First-principles data

Within r2SCAN+rVV10, the reaction Al-N + H2 → Al-H + H-N of one molecule with one Al-N bond in non-crystalline AlN (at one 2.09 Å bond picked for a low transition state, with the attacked Al bonded to 4 N, and the leaving N to 4 Al at angles of 107°, 107° and 130° to the bond, in the product) (remark: a learned potential made the glass; other bonds change too; the molecule falls apart with no barrier) is found to have a Bader charge on Al at the site of attack of 2.36 e, a Bader charge on the leaving N atom of -2.06 e, a partial charge (Bader) on the attacking H of the molecule of -0.74 e and a net atomic charge of the transferred H from Bader analysis of 0.38 e.
Within r2SCAN+rVV10, initially bare Ge(100), with buckled dimers (p(2×2)), after adsorbing 12.5 O per nm² (1.28 nm² cell) (remark: a rebuilt layer, which a real surface needn't reach; from a provisional projection) is found to have a mean ICOHP in the starting surface of the germanium–germanium back bonds that remain intact, surface Ge subsequently bonded to 2 added O of -4.79 eV and a bond-averaged ICOHP for intact back bonds from surface Ge with 2 added O to neighboring Ge, after modification of -5.32 eV.
octafluorocyclobutane adsorbed on dried amorphous SiO2, with strained, exposed Si and 1.4 free OH per nm² (undissociated, 0.69 molecules/nm²) was studied in ωB97M-V//r2SCAN+rVV10 (remark: the same calculation in r2SCAN+rVV10 missed its lab check; one small patch, and a learned potential made the glass; the surface is metastable, as it has a lower form), where its binding energy to the surface (negative if bound) equals -0.53 eV.
a shorted capacitor of wurtzite ZnO (0001) between Ru(0001) electrodes (8 cation planes thick, hcp Ru strained to fit the film, abrupt single-domain model, planes counted from the interface that the polarization points away from) was studied in r2SCAN+rVV10 (remark: not checked against measurements), where its average atoms-in-molecules (AIM) charge per cation in cation layer 7 equals 1.26 e and its average atoms-in-molecules (AIM) charge per cation in cation layer 8 equals 1.01 e.
An O atom (bonded to 2 In and 1 Ga; 3.23 Å from the defect) at interstitial H (charge -1; as H on metal; nearest metals In at 1.8 Å, In at 2.6 Å, In at 3.2 Å, In at 3.4 Å and Ga at 3.4 Å) in amorphous multicomponent oxide with In, Ga and Zn cations in a mole ratio of 1:2:1 was studied in HSE06 on r2SCAN geometries (remark: such values missed their lab check; a learned potential made the glass; usually not the lowest form at this charge), where its ¹⁷O C_Q equals 4.28 MHz.
Within RPBE//rev-vdW-DF2, Al/Rh-terminated RhAl(110) with adsorbed Al(CH3)ClF (remark: the same calculation in rev-vdW-DF2 missed its lab check on binding energies; some starts fell apart, so it may be short-lived) is found to have a harmonic-oscillator adsorption free energy at 10 Pa, 200 °C of 0.37 eV, a harmonic-oscillator adsorption free energy at 10 Pa, 300 °C of 0.64 eV and a harmonic-oscillator adsorption free energy at 10 Pa, 400 °C of 0.91 eV.
Within DFT-PBEsol, Pca21-phase HfO2 in which Ce fills adjacent cation planes normal to b in turn, on 12.5% of the cation sites (mechanically free Hf28Ce4O64 cell, single-domain switching, spacer layers turning polar and polar layers nonpolar) (remark: the same calculation in r2SCAN+rVV10 missed its lab check; another path to the same state is lower; real films switch at far lower fields) is found to have an E_c (intrinsic, max. path slope, forward) of 13.7 MV/cm and an intrinsic coercive field from max. dE/dP along the path, backward switching of 13.7 MV/cm.
(Ca, Ta)-codoped w-AlN with Ca on 4.17% and Ta on 2.08% of cation sites (σ = 0, Al45Ca2TaN48 SQS (one configuration), homogeneous P reversal, wurtzite → h-BN-like → inverted wurtzite) was studied in r2SCAN+rVV10 (remark: this method missed its lab check; real films switch at far lower fields), where its E_c (intrinsic, max. path slope, forward) equals 28.0 MV/cm and its intrinsic coercive field from max. dE/dP along the path, backward switching equals 28.0 MV/cm.
GaAs (gallium(III) arsenide) in F-43m, No. 216 (under (111)[11-2] shear, all other stress components relaxed) was studied in DFT-r2SCAN, where its strain normal to the shear plane at 21% shear strain equals 0.2 %, its strain normal to the shear plane at 24.5% shear strain equals 0.0 %, its strain normal to the shear plane at 28% shear strain equals -0.1 %, its strain normal to the shear plane at 31.5% shear strain equals -0.4 %, its strain normal to the shear plane at 35% shear strain equals -0.7 % and its strain normal to the shear plane at 38.5% shear strain equals -1.1 %.
Within r2SCAN with HSE06 band edges, bismuth on the silicon site in 4H-silicon carbide in P63mc, No. 186 (Wyckoff 2b site with 4 C neighbours, mean distance 1.89 Å, under the most favourable growth conditions, Δμ_Bi = 0 eV and Δμ_Si = -0.59 eV relative to the elemental phases) (remark: a lower state may be missing; not converged with the cell's size; not checked against measurements) is found to have a formation energy at the VBM for charge state +1 of 3.38 eV, a formation energy at the VBM for charge state -1 of 9.88 eV and a ΔH_f (E_F = E_VBM + E_g/2) of 4.95 eV.
The reaction N-H* + Hf(NEtMe)4 → N-Hf(NEtMe)3* + HNEtMe (Hf(NEtMe)4 = tetrakis(ethylmethylamido)hafnium) at a full inhibitor layer of acetylacetone (enol) (bound by Hacac + NH2* → C5H7O2* + NH3; 3.4 per nm²) on amorphous Si3N4 with 4.3 NH2 and 4.3 NH per nm² (1.16 nm² cell) was studied in r2SCAN+rVV10 (remark: not checked against measurements; from a constrained structure, not a true saddle; its edge-sharing tetrahedra may be unusually reactive; one patch of a glass that a learned potential made; the slab has a lower form), where its saddle-point energy relative to the isolated reactants equals 6.74 eV, its E_TS − E_IS, with the adsorbed state as initial state (IS) equals 7.64 eV and its ΔE‡ shift of the TS level by the inhibitor (inhibited − uninhibited, best site on each) equals 7.51 eV.
Within HISS, a Si vacancy near the interface of Si3N4 on Si(001) (3.8 Å into the Si from interface 2, at a site bonded to 4 Si) (remark: one site in one model; a nearby site is lower; a lower state of another sort isn't counted; includes a wider rearrangement of the stack; not converged with the cell's size; the same calculation in HSE06 missed its lab check) is found to have a disproportionation energy U_eff for 2 D^q → D^(q+1) + D^(q−1), q = +1 of 0.42 eV.
The etch step F2(g) → F (on 1 O) + F (on 1 Ti) (F2 breaking its F-F bond) on bare rutile TiO2(110) (1.15 nm² cell) was studied in r2SCAN+rVV10 (remark: sensitive to the slab's thickness), where its r‡(F-F), bond cleaved in the reaction equals 1.45 angstrom and its lower bound on the imaginary-mode wavenumber of the transition state equals 93 cm-1.
InP (indium(III) phosphide) in F-43m, No. 216 (stretched along [100] with all other stress components relaxed to a constant 4 GPa hydrostatic pressure, stress and strain in excess of their hydrostatic values) was studied in DFT-r2SCAN, where its lateral strain ε_lat parallel to [010] at 15% axial extension equals -4.8 %, its lateral strain ε_lat parallel to [010] at 17.5% axial extension equals -5.4 %, its lateral strain ε_lat parallel to [010] at 20% axial extension equals -6.0 %, its lateral strain ε_lat parallel to [010] at 22.5% axial extension equals -6.5 % and its lateral strain ε_lat parallel to [010] at 25% axial extension equals -6.9 %.
Within HSE06 on r2SCAN geometries, an O atom (bonded to 1 In and 2 Zn; 3.50 Å from the defect) at interstitial H (charge -1; as H on metal; nearest metals Zn at 1.6 Å, Zn at 1.7 Å, Zn at 2.5 Å, Zn at 2.9 Å and Zn at 3.1 Å) in low-density non-crystalline InGaZnO4 (mass density 5.53 g/cm³) (remark: such values missed their lab check; a learned potential made the glass; usually not the lowest form at this charge; includes a lasting rearrangement of the glass) is found to have a ¹⁷O C_Q of 5.26 MHz.
A surface Ru atom (bonded to H and 9 Ru; 1.2 Å below the adsorbate-free surface's top heavy atom) beside intact adsorbed SiMe4 on Ru(0001), with a quarter layer of O in hcp hollows (2×2) (coverage 0.99 per nm²) was studied in r2SCAN+rVV10, where its Ru-H bond distance equals 2.00 angstrom, its smallest bond length d(Ru–Ru) equals 2.58 angstrom and its length of the longest ruthenium–ruthenium bond equals 2.71 angstrom.
the elementary step HCOOH* → HCO* + OH* on Mo(110) at an F precoverage of 10.7 nm⁻² (slab cell with a surface area of 1.12 nm²) was studied in RPBE//rev-vdW-DF2 (remark: the layer has a lower arrangement that the search missed; the barrier may be too high, as the path starts above the reactants' lowest state; the layer rearranges into a higher form than its reference, and a lower one may exist), where its change in transition-state energy from the clean surface, with both energies relative to the gas equals 0.75 eV.
Within ωB97M-V//ωB97X-D3(BJ), the gas-phase dissociation ZnEt(OMe)⁺ → ZnEt + OCH3⁺ (rearranged) (remark: not checked against measurements) is found to have a dissociation energy D_0 of 1.83 eV.
an adsorbed oxygen atom on freestanding single-layer WSe2 (2H phase) under a biaxial tensile strain of 2% was studied in r2SCAN+rVV10, where its thermodynamically stable charge state with the Fermi level at mid-gap equals 0.00 e.
Gallium on the hafnium site in HfZrO4 (HZO) in Pc, No. 7 (total spin moment of 2 μB in the +1 charge state and 1 μB in the 0 charge state, with a metastable structure in the +1 charge state) was studied in DFT-r2SCAN (remark: the same atoms are lower as another defect; one charge would lose its carrier to a band; the host also self-traps holes; such energies were too low in their lab check), where its vertical photoionisation energy for hole release from charge state +1 equals 0.61 eV.
an As vacancy near where Al2O3 meets the cation-terminated (001) face of In0.5Ga0.5As ((2 Ga, 2 In)-coordinated site in In0.5Ga0.5As, d = 7.9 Å from interface 2, lower cation-terminated (001) face in contact with Al2O3) was studied in TASK (remark: one site in one model; one charge is only metastable; the defect moves or rebonds away from this site; not converged with the cell's size; the same calculation in HSE06 missed its lab check), where its defect transition level (-1/-3) above E_V of In0.5Ga0.5As equals 1.00 eV.
the gas-phase reaction HfCl2 → HfCl + Cl was studied in r2SCAN-D4//PBE0-D3(BJ) (remark: not checked against measurements; spin-orbit coupling is treated only roughly; the program warned about an electronic state), where its BDE at 298 K equals 532.3 kJ/mol.
The etch step (*Ge)(*GeH)(*Si)Si(OH) + HF(g) → (*Ge)(*GeH)(*Si)SiF + H2O(g) (HF replacing OH) on slab of Si0.5Ge0.5(100) with OH and H bonded to the Si and Ge atoms of each dimer, respectively, on alternating sides of the row (reacting Si initially bonded to O (1.66 Å), Si (2.36 Å), Ge (2.40 Å) and Ge (2.47 Å), breaking the 1.66 Å bond, cell area 1.22 nm²) was studied in r2SCAN+rVV10 (remark: its k-points omit Γ, so the gap may be too wide; one random arrangement of the alloy), where its E_LUMO of the reacted slab (E_vac = 0, any gas product removed) equals -3.42 eV.
Chlorine on the arsenic site in AlAs (aluminum arsenide) ([defect] = 1×10²⁰ cm⁻³, q = +2, ignoring scattering from mobile carriers) was studied in PBEsol (partly with r2SCAN force constants) + T-matrix and Boltzmann transport (remark: the same calculation in r2SCAN missed its lab check on dopants that give free carriers; the defect's scattering is probably a little low; rough, as an atom is too loosely held to be harmonic), where its average inverse relaxation time for phonon-defect scattering at 0.5 THz equals 550 ns⁻¹, its average inverse relaxation time for phonon-defect scattering at 1 THz equals 120 ns⁻¹, its average inverse relaxation time for phonon-defect scattering at 1.5 THz equals 24 ns⁻¹, its average inverse relaxation time for phonon-defect scattering at 2 THz equals 28 ns⁻¹, its average inverse relaxation time for phonon-defect scattering at 3 THz equals 71 ns⁻¹ and its average inverse relaxation time for phonon-defect scattering at 4 THz equals 87 ns⁻¹.
Within r2SCAN on HSE06 geometries, F on O's site next to a vacancy of Ga in β-Ga2O3 in C2/m (charge +1, spin 3/2, on the Ga site with 4 O at a mean 1.84 Å and the O site with 3 Ga at a mean 1.91 Å, about Cs symmetry, nucleus: Ga with 4 O at 1.82 to 1.87 Å, 1.87 Å from the atom with the most spin, mean of 2 alike) (remark: the ground state is unsure; the isotropic part lacks core polarization; in a test radical the isotropic part was over 25% off the all-electron value) is found to have a ⁶⁹Ga isotropic hyperfine coupling of -34.7 MHz and a Ga-69 dipolar hyperfine constant A_dip (A∥ = A_iso + 2A_dip) of 0.61 MHz.
an isolated pair of neutral W and Bi atoms (lowest electronic state found, classical scattering by the repulsive part of the potential, by centre-of-mass energy) was studied in scalar-relativistic PBE0 (remark: not checked against measurements), where its σ_m at 100 eV equals 6.13 Å², its σ_m at 300 eV equals 3.98 Å², its σ_m at 1000 eV equals 2.32 Å² and its σ_m at 3000 eV equals 1.35 Å².
Within PBE0-D3(BJ)//ωB97X-D3(BJ), the gas-phase ligand-exchange reaction BBr3 + Si2H6 → BHBr2 + SiH3SiH2Br (remark: not checked against measurements) is found to have a ΔH‡(298 K) relative to separated reactants on the singlet surface of 62.7 kJ/mol.
Within transition-state theory on ωB97M-V//PBE0-D3(BJ), the gas-phase reaction Ti(OiPr)4 → Ti(OH)(OiPr)3 + propene (remark: not checked against measurements) is found to have a log10 of the high-pressure-limit rate constant in s⁻¹ at 200 °C of -13.5, a log10 of the high-pressure-limit rate constant in s⁻¹ at 300 °C of -8.6 and a log10 of the high-pressure-limit rate constant in s⁻¹ at 400 °C of -5.2.
Within DFT-r2SCAN, an O atom (bonded to 2 Ga and 1 Zn; to 1 In, 2 Ga and 1 Zn without the defect; 3.96 Å from the defect) at interstitial H (charge -1; as a hydroxyl; nearest metals Zn at 2.3 Å, Zn at 2.4 Å, In at 2.5 Å, Zn at 2.8 Å and Zn at 3.1 Å) in amorphous multicomponent oxide with In, Ga and Zn cations in a mole ratio of 1:1:2 (remark: not checked against measurements; a learned potential made the glass; metals trap two of the electrons, and in HSE06 such forms are almost never as stable as charge +1; without the cell's charged background, about 0.2 eV higher per unit of positive charge; with the core hole its sign may differ) is found to have an O 1s binding energy shift in the initial-state approximation, relative to the O mean in the pristine film of 0.23 eV and an initial-state O 1s core-level shift (CLS) from the same atom's binding energy in the pristine structure of -0.36 eV.
aqueous-phase Si–N bond breaking by NH3 in silicon nitride modeled by the Si(NH2)2F-NHSiH3 cluster (with 3 extra explicit water molecules and 1 M etchant, via an associative route) was studied in r2SCAN-D4/SMD//B3LYP-D4 (remark: this method missed its lab check), where its Gibbs free energy of the fourth intermediate (adduct) relative to the separated reactants at 25 °C equals 57.3 kJ/mol, its Gibbs energy of the hydrogen-transfer transition state TS5 referenced to infinitely separated reactants at 25 °C equals 54.4 kJ/mol, its Gibbs free energy of the fifth intermediate (adduct) relative to the separated reactants at 25 °C equals 57.3 kJ/mol, its free energy of the sixth transition state (Si-N bond breaking) relative to the isolated reactants at 25 °C equals 66.7 kJ/mol and its free energy of the product complex with respect to the isolated reactants at 25 °C equals -0.1 kJ/mol.
Within ωB97M-V//r2SCAN+rVV10, an inhibitor layer of (dimethylamino)trimethylsilane (bound by SiMe3(NMe2) → SiC4H12N* + CH3*) on bare amorphous Al2O3 surface (in-plane cell area 1.11 nm²) (remark: r2SCAN+rVV10 missed its lab check on layers' densities and losses; one more molecule would fit; one patch of a glass that a learned potential made) is found to have a coverage at saturation, defined by site exhaustion or by further molecules gaining over 0.9 eV less than the first of 0.9 molecules per nm².
Within HSE06+rVV10 on r2SCAN+rVV10 geometries, one Sb atom on free-standing monolayer 1T-PtSe2 with one Pt vacancy (remark: the same calculation in r2SCAN+rVV10 missed its lab check; the highest hop lies on one face, not in the crossing) is found to have an E_TS (through-sheet penetration, free atom = 0) of -1.04 eV and an energy difference between the penetration transition state and an adatom on the pristine sheet, positive if the transition state is higher of 0.17 eV.